monoclinic P21/c ZrO<sub>2</sub> with 12.5% cation-site Gd doping and 3.12% of O sites vacant for charge compensation, Zr<sub>28</sub>Gd<sub>4</sub>O<sub>62</sub> SQS supercell, one configuration, matched to the polar phase's (001) plane at +2% biaxial strain, own lowest-energy orientation by r2SCAN+rVV10 -> mean Bader net atomic charge on gadolinium 2.20 e, mean Bader net atomic charge on zirconium 2.67 e, mean Bader net atomic charge on oxygen -1.35 e